Simulation summary

rhombohedral Sb2Se3 was studied in r²SCAN+rVV10, where its nearest neighbours (Sb–Se) equals 2.79 Å.

Within r2SCAN, HfBa2O4 (space group Pbam, no. 55) is found to have a nearest neighbours (Hf–O) of 2.06 Å and a nearest neighbours (Ba–O) of 2.62 Å.

pharmacolite (CaHAsO4·2H2O) was studied in r²SCAN+rVV10, where its nearest neighbours (H–O) equals 0.97 Å, its nearest neighbours (As–O) equals 1.66 Å and its nearest neighbours (Ca–O) equals 2.32 Å.

AgNa3O2 (space group Ibam, no. 72) was studied in r2SCAN, where its nearest neighbours (Ag–O) equals 2.09 Å and its nearest neighbours (Na–O) equals 2.35 Å.

Within r2SCAN, Sc2S3 (space group C2/m, no. 12) is found to have a nearest neighbours (Sc–S) of 2.55 Å.

Pt2La2O5 (space group P4_2/m, no. 84) was studied in r2SCAN, where its nearest neighbours (Pt–O) equals 2.04 Å and its nearest neighbours (La–O) equals 2.37 Å.

Within r²SCAN+rVV10, GaCdSbTe (space group R3m, no. 160) is found to have a nearest neighbours (Ga–Te) of 2.66 Å, a nearest neighbours (Ga–Sb) of 2.68 Å and a nearest neighbours (Cd–Sb) of 2.78 Å.

Within r2SCAN, UCsO3Cl (space group P2_1/m, no. 11) is found to have a nearest neighbours (U–O) of 1.81 Å, a nearest neighbours (O–Cl) of 2.97 Å and a nearest neighbours (Cs–O) of 3.02 Å.

NiAsO3 (space group P1, no. 1) was studied in r²SCAN+U, where its nearest neighbours (As–O) equals 1.67 Å and its nearest neighbours (Ni–O) equals 1.99 Å.

Sn2BaO3 (space group C2, no. 5) was studied in r2SCAN, where its nearest neighbours (Sn–O) equals 2.04 Å and its nearest neighbours (Ba–O) equals 2.61 Å.

Within r²SCAN+U, Ta2Ni2Mg2O9 (space group P-3c1, no. 165) is found to have a nearest neighbours (Ta–O) of 1.90 Å, a nearest neighbours (Mg–O) of 2.02 Å and a nearest neighbours (Ni–O) of 2.08 Å.

CaFe2O4-type Er2BaO4 was studied in r2SCAN, where its nearest neighbours (Er–O) equals 2.22 Å and its nearest neighbours (Ba–O) equals 2.70 Å.